amorphous multicomponent oxide with In, Ga and Zn cations in a mole ratio of 10:1:1, In atom (bonded to 5 O; 3.02 Å from the defect) at interstitial H (charge +1; as a hydroxyl; nearest metals In at 2.7 Å, In at 2.7 Å, In at 2.8 Å, In at 2.8 Å and In at 2.9 Å); LAK on r2SCAN geometries (remark: such values missed their lab check, which had only other elements; a learned potential made the glass); ¹¹⁵In quadrupolar coupling constant C_Q: -101 MHz
In-Ga-O in the amorphous phase (In:Ga at. ratio 1:1), In atom (neighbours O at 2.09, 2.15, 2.17 and 2.24 Å; H at 1.90 Å; nearest metal In at 3.21 Å; 1.9 Å from the defect) at an O vacancy holding one H (charge -1; as H on metal; the missing O was bonded to 4 In; nearest metals In at 2.1 Å, In at 2.3 Å, In at 2.3 Å, In at 2.6 Å and Ga at 3.1 Å); HSE06 on r2SCAN geometries (remark: such values missed their lab check, which had only other elements; a learned potential made the glass; it may ionize in a larger cell; metals trap two of the electrons, and in HSE06 such forms are almost never as stable as charge +1); ¹¹⁵In quadrupolar coupling constant C_Q: 353 MHz; quadrupolar asymmetry: 0.28
amorphous multicomponent oxide with In, Ga and Zn cations in a mole ratio of 1:2:1, In atom (bonded to 6 O at 2.03 to 2.58 Å), quenched, defect-free, sample ID 3; HSE06 on r2SCAN geometries (remark: such values missed their lab check, which had only other elements; a learned potential made the glass; the sign means little, as η is near 1); ¹¹⁵In quadrupolar coupling constant C_Q: 329 MHz
amorphous multicomponent oxide with In, Ga and Zn cations in a mole ratio of 4:2:3, In atom (bonded to 6 O; 3.69 Å from the defect) at an O vacancy (charge 0; the missing O was bonded to 2 In and 1 Ga; nearest metals Ga at 1.4 Å, In at 1.8 Å, In at 2.3 Å, Zn at 2.7 Å and Zn at 3.4 Å); r2SCAN (remark: such values missed their lab check, which had only other elements; a learned potential made the glass); ¹¹⁵In quadrupolar coupling constant C_Q: -136 MHz; quadrupolar asymmetry: 0.50
amorphous InGaZnO4 (a-InGaZnO4), In atom (bonded to 5 O at 2.06 to 2.20 Å), quenched, defect-free, sample ID 5; HSE06 on r2SCAN geometries (remark: such values missed their lab check, which had only other elements; a learned potential made the glass; the sign means little, as η is near 1); ¹¹⁵In quadrupolar coupling constant C_Q: -79 MHz
amorphous multicomponent oxide with In, Ga and Zn cations in a mole ratio of 2:2:1, In atom (bonded to 5 O at 2.09 to 2.27 Å) (the lower in coupling of 2 such), quenched, defect-free, sample ID 7; r2SCAN with semicore states (remark: such values missed their lab check, which had only other elements; a learned potential made the glass); ¹¹⁵In quadrupolar coupling constant C_Q: 162 MHz
amorphous multicomponent oxide with In, Ga and Zn cations in a mole ratio of 2:1:2, In atom (bonded to 6 O; 3.59 Å from the defect) at an O vacancy holding two H (charge +2; as one H on metal and a hydroxyl; the missing O was bonded to 1 In, 1 Ga and 2 Zn; nearest metals Zn at 1.8 Å, Zn at 2.0 Å, Ga at 2.2 Å, In at 2.9 Å and Zn at 3.3 Å); HSE06 on r2SCAN geometries (remark: such values missed their lab check, which had only other elements; a learned potential made the glass; the sign means little, as η is near 1); ¹¹⁵In quadrupolar coupling constant C_Q: 143 MHz
amorphous multicomponent oxide with In, Ga and Zn cations in a mole ratio of 4:1:1, In atom (bonded to 5 O at 2.04 to 2.30 Å), quenched, defect-free, sample ID 2; LAK on r2SCAN geometries (remark: such values missed their lab check, which had only other elements; a learned potential made the glass); ¹¹⁵In quadrupolar coupling constant C_Q: 334 MHz
amorphous In-Ga oxide (In:Ga = 3:1), In atom (bonded to 6 O; 3.69 Å from the defect) at an O vacancy holding two H (charge +2; as one H on metal and a hydroxyl; the missing O was bonded to 2 In and 2 Ga; nearest metals Ga at 2.0 Å, In at 2.2 Å, Ga at 2.2 Å, In at 2.7 Å and Ga at 3.4 Å); r2SCAN (remark: such values missed their lab check, which had only other elements; a learned potential made the glass); ¹¹⁵In quadrupolar coupling constant C_Q: -254 MHz; quadrupolar asymmetry: 0.84
amorphous multicomponent oxide with In, Ga and Zn cations in a mole ratio of 3:1:1, In atom (bonded to 6 O at 2.13 to 2.61 Å), quenched, defect-free, sample ID 4; r2SCAN (remark: such values missed their lab check, which had only other elements; a learned potential made the glass); ¹¹⁵In quadrupolar coupling constant C_Q: 231 MHz; quadrupolar asymmetry: 0.82
amorphous multicomponent oxide with In, Ga and Zn cations in a mole ratio of 2:1:1, In atom (bonded to 5 O at 2.04 to 2.18 Å), quenched, defect-free, sample ID 6; HSE06 on r2SCAN geometries (remark: such values missed their lab check, which had only other elements; a learned potential made the glass); ¹¹⁵In quadrupolar coupling constant C_Q: 272 MHz
In-Zn-O in the amorphous phase (In:Zn at. ratio 1:2), In atom (bonded to 4 O; to 6 O without the defect; 2.49 Å from the defect) at an O vacancy (charge +2; the missing O was bonded to 4 In; nearest metals In at 2.4 Å, In at 2.4 Å, In at 2.5 Å, In at 2.7 Å and Zn at 3.0 Å); HSE06 on r2SCAN geometries (remark: such values missed their lab check, which had only other elements; a learned potential made the glass; the structure isn't a minimum in HSE06); ¹¹⁵In quadrupolar coupling constant C_Q: -198 MHz